Task: estimate the N12 result for the (101) surface plane of Li2GeF6 (P4_2/mnm) (8.1 Å slab).
Answer: ionization energy 9.1 eV

Q: What does DFT (r2SCAN) give for the (001) surface of SrZrO3 (C2/c) (11.1 Å film)?
A: The surface energy γ is 1.1 J/m².

Q: What does r²SCAN+rVV10 give for the (001) surface of KNaZnO2 (C2/c) (4.4 Å film)?
A: The ionization energy is 3.8 eV.

Task: estimate the hybrid DFT (HSE06) result for TaMo2C (P6_3/mmc).
Answer: theoretical energy band gap 0.0 eV

Task: estimate the DFT (r2SCAN) result for a (110) surface slab of VCoAs (around 8 Å in thickness, indices relative to the ordered structure's axes, outermost Co exchanged for Ru).
Answer: average DOS within approximately ±0.2 eV of the Fermi level 0.171 states/eV per atom, DOS spin polarization near EF 1.66 % and highest spin moment of any atom 0.731 Bohr magnetons

Q: What does WC give for the (100) surface plane of tetragonal HfO2 (7.1 Å slab)?
A: The electron affinity is 2.1 eV.
As measured, HfO2 (phase not stated) has an electron affinity of 2.7 eV.

Task: estimate the DFT (r2SCAN) result for selenium substituting for phosphorus in ZnSnPSb (I2_12_12_1) (substitution level 1/8).
Answer: substitution energy 0.0 eV

Task: estimate the DFT (r2SCAN) result for Cd2SnSe4 (I-4).
Answer: hole eff. mass (directional harmonic avg.) 0.325 mₑ

Task: estimate the r²SCAN+rVV10 result for tin substituting for bismuth in Ca2BiSbO6 (R3) (substitution level 1/4) (remark: doubtful: it includes the strain energy of another functional's geometry).
Answer: substitution energy 0.1 eV

Task: estimate the HISS result for a neutral gallium interstitial in Y4PtGa3 (Cm) (32 atoms per supercell).
Answer: average DOS within approximately ±0.4 eV of the Fermi level 0.447 states/eV per atom

Task: estimate the hybrid DFT (HSE06) result for beta-Ge3N4.
Answer: theoretical largest spacing between adjacent energy levels near the Fermi level 3.728 eV and theoretical energy gap between occupied and unoccupied states 3.728 eV

Q: What does DFT-PBEsol give for Ti2CrCo (Fm-3m)?
A: The theoretical energy band gap is 0.0 eV.

Task: estimate the hybrid DFT (HSE06) result for normal spinel MgGa2O4.
Answer: theoretical energy band gap 5.1 eV

Task: estimate the DFT (r2SCAN) result for phosphorus substituting for selenium (site 2 of 2) in Y4InSe3 (I4/mmm) (substitution level 1/15).
Answer: cell length a 5.890 angstrom, c 11.79 angstrom, mean dopant–neighbour distance over the 6 closest atoms 2.838 angstrom and relative change in volume per atom -0.172 %

Task: estimate the DFT-PBEsol result for a neutral iridium vacancy (site 2 of 3) in MoIr2Co (Amm2) (32 atoms per supercell).
Answer: average DOS within approximately ±0.4 eV of the Fermi level 0.773 states/eV per atom

Q: What does PET-OMat-S (machine-learned potential) give for a neutral germanium-on-silicon antisite defect in SiGe (P3m1) (36-atom simulation cell, Si-rich chemical potentials)?
A: The ΔEf is -0.1 eV.